First-principles data

YAu2Zn5 [Immm, no. 71] by GGA-PBEsol -> computed bandgap 0.00 eV
Ag3Hg2In3Se8 [P-4, no. 81] by r²SCAN (remark: doubtful: the gap is so narrow that the bands may be crossed or inverted) -> computed bandgap 0.09 eV
KNaCdSnS4 [I-4] by DD-RSH-CAM -> computed bandgap 3.79 eV
B2 FeCo [Pm-3m] by HSE06 -> computed bandgap 0.00 eV; vs measured: FeCo (phase not stated): band gap = 0 eV (metallic, no gap)
Nb2MoReS8 [P3m1] by HSE06 -> computed bandgap 0.00 eV
Y2ScAlO6 [R-3, no. 148], +1.6% axial strain along [0001] at fixed cross-section by LDA -> computed bandgap 4.45 eV
Sr3In2O4Te2 [R-3m, no. 166], with the lattice vectors of Sr3Bi2O4Te2 by HISS+SOC -> computed bandgap 0.00 eV
CaYPTe [R3m], on the lattice of CaLaPTe by HSE06 -> computed bandgap 1.38 eV
C6H14N8NiO2 [P21/c, no. 14], P = 8 GPa by mTASK -> computed bandgap 1.82 eV
BaZnAsF [P4/nmm, no. 129] by GW (G₀W₀@r2SCAN) -> computed bandgap 1.16 eV
As4Te5 [P21/m, no. 11], P = 0.5 GPa by HSE06+D3 -> computed bandgap 1.23 eV
VRh [Cmmm], -1% biaxial strain in the (001) plane by MGGAC -> computed bandgap 0.00 eV
C16H28CuN2O2 [C2/c, no. 15] by PBEsol+SOC -> computed bandgap 0.69 eV
Ca2MnO3 [Immm], +1.2% uniaxial strain along [010] by r²SCAN -> computed bandgap 2.61 eV
MgCo6GaC2 [Fm-3m], +3% uniaxial strain along [111], other dimensions held by GGA-PBEsol -> computed bandgap 0.00 eV
phi-AgIn2 [I4/mcm, no. 140], uniaxially strained by -1.5% along [001] by r2SCAN+SOC -> computed bandgap 0.00 eV; vs measured: unstrained AgIn2 (C16, I4/mcm): band gap = 0 eV (a metal, no gap)